DFT results

(010) orthorhombic Ge2N2O surface (space group Cmc21), 11.7 Å film
functional: DFT (PBE)
surface energy: 1.4 J/m2

trigonal Li2SnN2 (space group P-3m1)
functional: revPBE+D3(BJ)
calculated smallest direct gap: 2.207 eV

CuAu-I Ga0.5Al0.5As
functional: GFN1-xTB (tight binding)
shear modulus (Hill average): 29.07 GPa
Young's modulus (Hill average): 75.38 GPa
Poisson's ratio (Hill average): 0.296
longitudinal speed of sound in a polycrystal: 4.732 km/s
transverse speed of sound in a polycrystal: 2.545 km/s
elastic Debye temperature: 298.3 K

(100) orthorhombic ordered Sn0.5Ge0.5 surface (space group Fmmm), 11.0 Å film
functional: DFT-LDA
work function: 4.4 eV

(110) cubic LiRh2As surface (space group Fm-3m), 10.3 Å film
functional: r2SCAN meta-GGA
mean distance to the nearest neighbour: 2.502 Å
distance between the film's outermost nuclei: 9.744 Å
shortest distance between two atoms: 2.420 Å

(010) wolframite-type scandium tantalate surface (space group P2/c), 11.3 Å film
functional: B3LYP
calculated smallest direct gap: 5.964 eV

(100) orthorhombic nickel germanide surface (space group Pnma), 8.1 Å film
functional: DFT (PBE)
work function: 4.6 eV

rhombohedral ZnSnBr6 (space group R3), free-standing 2D crystal, 1 layer
functional: PET-OMAD-S+D3(BJ) (machine-learned potential)
formation energy: -0.9 eV/atom

cubic MoSi3C4 (space group P-43m)
functional: DFT (PBE)
remark: not the ground state
calculated band gap: 0.0 eV

ScCdGaC2 (space group P-4m2)
functional: MACE-MPA-0 (machine-learned potential)
volume: 16 Å³/atom

(110) tetragonal LiAgCl2 surface (space group P4/mmm), 10.7 Å film
functional: MS2
calculated band gap: 1.8 eV

InGaBi2 (space group P42/nmc), (001) surface, 19.7 Å film
functional: rSCAN
remark: doubtful
density of states within about 0.2 eV of the Fermi level: 0.293 states/eV per atom